First-principles data

Compound & Symmetry & Theory & Result \\
\hline
C14H10O10 & P-1 & r2SCAN+rVV10 & electrons per atom (filled shells, C 2p) 2.3; band centre from the valence band top (filled shells, C 2p) -5.79 eV; electrons per atom (filled shells, H 1s) 0.4; band centre from the valence band top (filled shells, H 1s) -7.75 eV; electrons per atom (filled shells, O 2p) 4.5; band centre from the valence band top (filled shells, O 2p) -5.22 eV \\
CrSO4·3H2O & Cc & r2SCAN+U & electrons per atom (filled shells, O 2p) 5.0; band centre from the valence band top (filled shells, O 2p) -5.98 eV \\
Tl3UCl7 & P1 & r2SCAN+U & electrons per atom (filled shells, Cl 3p) 5.4; band centre from the valence band top (filled shells, Cl 3p) -2.20 eV \\
CrCoAl5 & P4/mmm & r2SCAN meta-GGA & electrons per atom (filled shells, Cr 3d) 5.2; band centre from the Fermi level (filled shells, Cr 3d) -2.12 eV; electrons per atom (filled shells, Co 3d) 8.2; band centre from the Fermi level (filled shells, Co 3d) -1.95 eV; electrons per atom (filled shells, Al 3p) 2.2; band centre from the Fermi level (filled shells, Al 3p) -3.99 eV \\
Mg3In2Sn4 & C2/m & r2SCAN meta-GGA & electrons per atom (filled shells, In 5s) 1.5; band centre from the Fermi level (filled shells, In 5s) -4.84 eV; electrons per atom (filled shells, In 5p) 2.1; band centre from the Fermi level (filled shells, In 5p) -3.82 eV; electrons per atom (filled shells, Sn 5s) 1.7; band centre from the Fermi level (filled shells, Sn 5s) -6.85 eV \\
C13H13BrCuN2O2 & P-1 & r2SCAN+rVV10 & electrons per atom (filled shells, N 2p) 3.5; band centre from the valence band top (filled shells, N 2p) -5.47 eV; electrons per atom (filled shells, H 1s) 0.6; band centre from the valence band top (filled shells, H 1s) -5.94 eV; electrons per atom (filled shells, Cu 3d) 9.3; band centre from the valence band top (filled shells, Cu 3d) -2.56 eV \\
Ba2Pt4Zn3In & P-4m2 & r2SCAN meta-GGA & electrons per atom (filled shells, In 5s) 1.5; band centre from the Fermi level (filled shells, In 5s) -5.66 eV; electrons per atom (filled shells, In 5p) 2.3; band centre from the Fermi level (filled shells, In 5p) -3.44 eV \\
Rb3Se2S & P-62m & r2SCAN+rVV10 & electrons per atom (filled shells, Rb 4p) 6.0; band centre from the valence band top (filled shells, Rb 4p) -10.84 eV; electrons per atom (filled shells, Se 4p) 4.8; band centre from the valence band top (filled shells, Se 4p) -1.64 eV; electrons per atom (filled shells, S 3p) 4.9; band centre from the valence band top (filled shells, S 3p) -2.00 eV \\
La5Ga2P & Pnma & r2SCAN meta-GGA & electrons per atom (filled shells, La 5d) 2.1; band centre from the Fermi level (filled shells, La 5d) -1.52 eV; electrons per atom (filled shells, La 4f) 0.1; band centre from the Fermi level (filled shells, La 4f) -1.12 eV; electrons per atom (filled shells, Ga 4s) 1.2; band centre from the Fermi level (filled shells, Ga 4s) -5.58 eV \\
YCuGa & P-6m2 & r2SCAN meta-GGA & electrons per atom (filled shells, Ga 4p) 2.6; band centre from the Fermi level (filled shells, Ga 4p) -2.10 eV \\
Ti3Ir2Ga3 & P-62m & r2SCAN meta-GGA & electrons per atom (filled shells, Ti 3d) 2.8; band centre from the Fermi level (filled shells, Ti 3d) -2.47 eV; electrons per atom (filled shells, Ir 5d) 7.9; band centre from the Fermi level (filled shells, Ir 5d) -3.65 eV; electrons per atom (filled shells, Ga 4s) 1.1; band centre from the Fermi level (filled shells, Ga 4s) -6.75 eV \\
YPd2Sb2 & P4/nmm & r2SCAN meta-GGA & electrons per atom (filled shells, Y 4d) 2.0; band centre from the Fermi level (filled shells, Y 4d) -2.38 eV; electrons per atom (filled shells, Pd 4d) 9.4; band centre from the Fermi level (filled shells, Pd 4d) -3.53 eV; electrons per atom (filled shells, Sb 5s) 1.6; band centre from the Fermi level (filled shells, Sb 5s) -9.96 eV \\
La2In5Sn & Pbam & r2SCAN meta-GGA & electrons per atom (filled shells, In 5p) 1.8; band centre from the Fermi level (filled shells, In 5p) -2.62 eV; electrons per atom (filled shells, Sn 5s) 1.4; band centre from the Fermi level (filled shells, Sn 5s) -7.02 eV; electrons per atom (filled shells, Sn 5p) 2.4; band centre from the Fermi level (filled shells, Sn 5p) -2.35 eV \\
YAgGe2S6 & C2/c & r2SCAN meta-GGA & electrons per atom (filled shells, Ag 4d) 9.8; band centre from the valence band top (filled shells, Ag 4d) -2.81 eV; electrons per atom (filled shells, Y 4d) 1.6; electrons per atom (filled shells, Ge 4s) 1.2; band centre from the valence band top (filled shells, Ge 4s) -10.39 eV; electrons per atom (filled shells, Ge 4p) 2.1 \\
Ba2SmInTe5 & Cmc2_1 & r2SCAN+rVV10 & electrons per atom (filled shells, Ba 5p) 6.0; band centre from the valence band top (filled shells, Ba 5p) -12.96 eV; electrons per atom (filled shells, Sm 5d) 1.9; electrons per atom (filled shells, In 5s) 1.1; band centre from the valence band top (filled shells, In 5s) -5.97 eV; electrons per atom (filled shells, In 5p) 1.8 \\
Rb2MnIr3O12 & R-3m & r2SCAN meta-GGA & electrons per atom (filled shells, O 2p) 4.8; band centre from the Fermi level (filled shells, O 2p) -3.60 eV \\